First-principles data

AlWCo₂ (space group No. 225) by the RPA on formation and cohesion (on r2SCAN's orbitals) (remark: from ferromagnetic hcp Co) -> E_f (RPA) -0.07 eV per atom
BaB₂S₄ (space group No. 9) by the RPA on formation and cohesion (on r2SCAN's orbitals) -> E_f (RPA) -1.19 eV per atom, E_coh (RPA) 4.60 eV per atom
MgAgF₃ (space group No. 167) by the RPA on formation and cohesion (on r2SCAN's orbitals) -> E_f (RPA) -2.73 eV per atom, E_coh (RPA) 3.99 eV per atom
NiCaAs₂ (space group No. 63) by the RPA on formation and cohesion (on r2SCAN's orbitals) (remark: from grey As) -> E_f (RPA) -0.68 eV per atom
GaIrTi₆ (space group No. 200) by the RPA on formation and cohesion (on r2SCAN's orbitals) (remark: from hcp Ti) -> E_f (RPA) -0.37 eV per atom
Sn₃Se₄ (space group No. 55) by the RPA on formation and cohesion (on r2SCAN's orbitals) (remark: from white Sn) -> E_f (RPA) -0.443 eV per atom
BeAl2SiN4 (space group Pc) by the RPA on formation and cohesion (on r2SCAN's orbitals) -> E_f (RPA) -1.46 eV per atom, E_coh (RPA) 5.61 eV per atom
Al₂MgSiN₄ (space group No. 31) by the RPA on formation and cohesion (on r2SCAN's orbitals) -> E_f (RPA) -1.46 eV per atom, E_coh (RPA) 5.38 eV per atom
alpha-zirconium monosilicide (space group No. 62) by the RPA on formation and cohesion (on r2SCAN's orbitals) (remark: from hcp Zr) -> E_f (RPA) -0.93 eV per atom [observed: formation enthalpy = -37 kcal/mol (FeB type, 298 K)]
Ti₂ZrH₄ (space group No. 227) by the RPA on formation and cohesion (on r2SCAN's orbitals) (remark: from hcp Zr and hcp Ti) -> E_f (RPA) -0.44 eV per atom
CoFeB₂ (space group No. 31) by the RPA on formation and cohesion (on r2SCAN's orbitals) (remark: from ferromagnetic hcp Co) -> E_f (RPA) -0.246 eV per atom
MnNbSi (space group No. 189) by the RPA on formation and cohesion (on r2SCAN's orbitals) (remark: from α-Mn) -> E_f (RPA) -0.558 eV per atom